A C atom (in C8H12Ir; bonded to H, 2 C and Ir; one of 4 alike) of the adsorbed product of the step O-H* + Ir(EtCp)(cod) → O-Ir(cod)* + EtCpH (cod = 1,5-cyclooctadiene) on α-cristobalite SiO2(101) surface with 4.9 single silanol groups per nm² (adsorbate coverage of 0.61 per nm²) was studied in HSE06 ΔSCF on r2SCAN+rVV10 geometries (remark: not checked against measurements; the product may have lower forms), where its core-level C 1s binding-energy shift (relative to C bonded to H, 2 C and Ir in gaseous Ir(EtCp)(cod), 1.43, 1.44 and 2.23 Å from its heavy neighbours) equals -0.03 eV.
A C atom (in C4H9S; bonded to 2 H and 2 C; one of 2 alike) of reacted BuSH (split into C4H9S (on Zr) and H (on O)) on (-111)-oriented monoclinic ZrO2 after surface hydroxylation (4.5 × 10¹⁴ OH/cm² in bridging sites) (adsorbate coverage of 0.75 per nm²) was studied in HSE06 ΔSCF on r2SCAN+rVV10 geometries (remark: not checked against measurements; other products may be lower), where its core-level C 1s binding-energy shift (relative to C bonded to 2 H and 2 C in gaseous BuSH, 1.52 and 1.53 Å from its heavy neighbours) equals -1.50 eV.
Within r2SCAN ΔSCF on r2SCAN+rVV10 geometries, a C atom (in C3H7Cl2Si; bonded to 3 H and C) of the adsorbed product of the step Si-H* + Si(nPr)Cl3 → Si-Si(nPr)Cl2* + HCl on dimerized Si(100) (2×1) with a monolayer of H, one on each dimer atom (adsorbate coverage of 0.85 per nm²) (remark: not checked against measurements; the product may have lower forms) is found to have a core-level C 1s binding-energy shift (relative to C bonded to 3 H and C in gaseous Si(nPr)Cl3) of -1.45 eV, an initial-state part of the C 1s shift (relative to C bonded to 3 H and C in gaseous Si(nPr)Cl3) of -0.17 eV and a final-state (screening) part of the C 1s shift (relative to C bonded to 3 H and C in gaseous Si(nPr)Cl3) of -1.28 eV.
A C atom (bonded to 1 F at 1.42 Å and 3 Si at 1.85 to 1.89 Å; bonded to the added F; 0.8 Å into the 4H-SiC from the interface) at a C dangling bond (backed by three Si) with added F (charge 0; 0.2 Å into the 4H-SiC from the interface) in a stack of SiO2/4H-SiC(11-20) interface was studied in PBEsol ΔSCF on HSE06 geometries (remark: atoms' shifts narrowly missed their lab check; one small model of the interface), where its core-level C 1s binding-energy shift (relative to the mean line inside the 4H-SiC without the defect) equals 1.76 eV, its initial-state part of the C 1s shift (relative to the mean line inside the 4H-SiC without the defect) equals 1.28 eV and its final-state (screening) part of the C 1s shift (relative to the mean line inside the 4H-SiC without the defect) equals 0.48 eV.
Within r2SCAN ΔSCF on r2SCAN+rVV10 geometries, a C atom (in C9H17HfN2; bonded to H, 2 C and Hf; one of 5 alike) of the adsorbed product of the step O-H* + HfCp(NMe2)3 → O-Hf(C5H5)(NMe2)2* + HNMe2 on OH-terminated m-HfO2(-111) (terminal OH: 2.3 nm⁻², bridging OH: 2.3 nm⁻²) (adsorbate coverage of 0.76 per nm²) (remark: not checked against measurements; the product may have lower forms) is found to have a core-level C 1s binding-energy shift (relative to C bonded to H, 2 C and Hf in gaseous HfCp(NMe2)3) of -0.29 eV, an initial-state part of the C 1s shift (relative to C bonded to H, 2 C and Hf in gaseous HfCp(NMe2)3) of 0.54 eV and a final-state (screening) part of the C 1s shift (relative to C bonded to H, 2 C and Hf in gaseous HfCp(NMe2)3) of -0.83 eV.
Within r2SCAN ΔSCF on r2SCAN+rVV10 geometries, a C atom (bonded to H and 2 C; one of 5 alike) of intact adsorbed PhSH on Ru(0001), with a quarter layer of O in hcp hollows (2×2) (coverage 0.99 per nm²) (remark: not checked against measurements; at best metastable, as a reacted form is lower) is found to have a core-level C 1s binding-energy shift (relative to C bonded to H and 2 C in gaseous PhSH, 1.39 and 1.39 Å from its heavy neighbours, after adding the adsorbate-free surface's work function) of -0.78 eV, an initial-state part of the C 1s shift (relative to C bonded to H and 2 C in gaseous PhSH, 1.39 and 1.39 Å from its heavy neighbours, after adding the adsorbate-free surface's work function) of 1.00 eV and a final-state (screening) part of the C 1s shift (relative to C bonded to H and 2 C in gaseous PhSH, 1.39 and 1.39 Å from its heavy neighbours, after adding the adsorbate-free surface's work function) of -1.78 eV.
A C atom (bonded to 2 O and C) of intact adsorbed tBuCOOH on Mo(110)-(2×1) with 0.5 ML of O in threefold hollow sites (adsorbate coverage of 0.89 per nm²) was studied in RPBE ΔSCF on r2SCAN+rVV10 geometries (remark: not checked against measurements), where its core-level C 1s binding-energy shift (relative to C bonded to 2 O and C in gaseous tBuCOOH, after adding the adsorbate-free surface's work function) equals -2.09 eV.
Within PBEsol ΔSCF on r2SCAN+rVV10 geometries, a C atom (in C2F3O2; bonded to 3 F and C) of the adsorbed product of the step OH* + CF3COOH → O2CCF3* + H2O on hydroxylated α-Al2O3(0001) termination with 15.3 μ-OH/nm² (adsorbate coverage of 0.73 per nm²) (remark: not checked against measurements; the product may have lower forms) is found to have a core-level C 1s binding-energy shift (relative to C bonded to 3 F and C in gaseous CF3COOH) of -2.30 eV.